Computed values

Q: What does vdW-DF give for Sc3HfCd4 (P4/mmm) (on the lattice of Sc3HfZn4)?
A: The electronic density of states near the Fermi level (within about 0.2 eV) is 1.102 states/eV per atom.